Simulation summary

Compound & Space group & Case & Method & Remark & Result \\
\hline
all-amorphous Al2O3-on-In3GaZn2O8 stack & - & O atom (bonded to 1 H at 0.98 Å, 1 Zn at 1.95 Å and 1 In at 2.16 Å; bonded to the added H; 4.1 Å into the amorphous In3GaZn2O8 from the interface) at an O vacancy with added 2 H (charge +2; 6.0 Å into the amorphous In3GaZn2O8 from the interface) in a stack & HSE06 ΔSCF & atoms' shifts narrowly missed their lab check; one small model of the interface; includes a wider rearrangement of the stack; the passivant doesn't stay bonded at the defect & O 1s core-level shift with respect to the mean binding energy in the interior of a-In3GaZn2O8 without the defect 1.90 eV \\
H transfer from adsorbed cyclo[CCCHCHCHCH] to the Si-terminated tetragonal WSi2(112) surface to form adsorbed cyclo[CCCCHCHCH] & - & - & harmonic transition-state theory on optB88-vdW//rev-vdW-DF2 & the same calculation in rev-vdW-DF2 missed its lab check on barriers; a much lower path may exist & log10 of the rate constant of the forward reaction in s⁻¹ at 200 °C -2.1; log10 of the rate constant of the forward reaction in s⁻¹ at 300 °C 0.4; log10 of the rate constant of the forward reaction in s⁻¹ at 400 °C 2.2; log10 of the reverse rate constant in s⁻¹ at 300 °C, per site at unit coverages -2.6 \\
low-density non-crystalline InGaZnO4 (mass density 4.75 g/cm³) & - & O atom (neighbours Ga at 1.81 Å (which has 4 O), Zn at 1.86 Å (3 O), In at 2.44 Å (4 O); 3.69 Å from the defect) at an O vacancy holding one H (charge -1; as H on metal; the missing O was bonded to 2 In and 1 Ga; nearest metals Ga at 1.7 Å, In at 2.6 Å, Ga at 3.2 Å, Zn at 3.3 Å and In at 3.5 Å) & LAK on r²SCAN geometries & such values missed their lab check; a learned potential made the glass; it may ionize in a larger cell; metals trap two of the electrons, and in HSE06 such forms are almost never as stable as charge +1 & nuclear quadrupole coupling constant C_Q of ¹⁷O -5.99 MHz; electric field gradient asymmetry parameter 0.47 \\
Al atom dissolved interstitially in amorphous Ni50Zr50 & - & largest-void insertion with ionic relaxation, mean of the per-site values & PBEsol on r²SCAN geometries & not checked against measurements; a learned potential made the glass & insertion energy relative to bulk Al -0.60 eV; E_sol at the saddle point of the easiest hop, referenced to bulk Al 0.42 eV \\
O_i defect in amorphous In-Ga-Zn oxide, cation ratio In:Ga:Zn = 1:3:2 & - & at a site where it rests at charge 0 as a peroxide ion, with O bonded to Ga at 1.88 Å, Zn at 2.08 Å, and O bonded to Ga at 1.84 Å & DFT-r2SCAN & a learned potential made the glass; not checked against measurements, and a related check on crystals missed; a single hole may be bound too weakly; one site in one model & (0/-) level's depth below the conduction band minimum 1.07 eV; (-/2-) level's depth below the conduction band minimum 1.16 eV; (0/-) level relative to the valence band maximum 0.57 eV; (-/2-) level relative to the valence band maximum 0.48 eV \\
gas-phase dissociative ionization e⁻ + Mg(SMe)2 → Mg(SMe) + SMe⁺ + 2 e⁻ & - & - & B2GP-PLYP-D3(BJ)//ωB97X-D3(BJ) & not checked against measurements & thermochemical threshold at 0 K 12.26 eV \\
gas-phase dissociative ionization e⁻ + nPrCHO → nPr + HCO⁺ + 2 e⁻ & - & parent molecule: butanal & ωB97M-V//ωB97X-D3(BJ) & - & thermochemical threshold at 0 K 11.73 eV \\
ZrC & Fm-3m & - & DFT-r2SCAN & - & mean Bader charge on zirconium 1.97 e; mean Bader charge on carbon -1.97 e \\
gas-phase reaction Hf(MeCp)2(CH3)2 + Si(NH2)4 → Hf(MeCp)2(CH3)(NH2) + Si(CH3)(NH2)3 & - & second reactant: a molecular model of an amino group; surface modeled: silicon nitride & transition-state theory with Eckart tunneling on ωB97M-V//ωB97X-D3(BJ) & not checked against measurements; another of the model's groups binds in the highest saddle, which may lie too low; part of the path wasn't followed, so the barrier may be higher & log10 k_HPL at 100 °C (k in cm³/molecule/s) -29.7; log10 k_HPL at 200 °C (k in cm³/molecule/s) -27.0; log10 k_HPL at 300 °C (k in cm³/molecule/s) -25.3; log10 k_HPL at 400 °C (k in cm³/molecule/s) -24.1 \\
reaction CH2* → CH* + H* on Si-terminated ZrSi2(021) (axes c < a < b) & - & - & rev-vdW-DF2 & this method missed its lab check & energy barrier for the surface reaction from the adsorbed initial state 0.76 eV \\
hydroxylated α-Al2O3(0001), with 15.3 bridging OH per nm² & - & band of the bend of OH bonded to two Al and Mo (the 3rd highest in wavenumber of 4 such; one mode per cell) at the reacting site after the step O-H* + MoOCl4 → O-MoOCl3* + HCl, 1.4 nm² cell & r²SCAN+rVV10 & such values missed their lab check in r2SCAN+rVV10; the product may have lower forms & harmonic frequency ω 885 1/cm; harmonic wavenumber after deuteration (H → D) 685 1/cm \\
ZnO (wurtzite), Mg content 66.7% of cation sites & - & (0001) layer biaxially strained by -2%, one quasi-random Mg32Zn16O48 structure, one polar domain & DFT-r2SCAN & the same calculation in r2SCAN+rVV10 missed its lab check & effective piezoelectric coefficient d33,f of a clamped film along the film normal 5.74 pm/V \\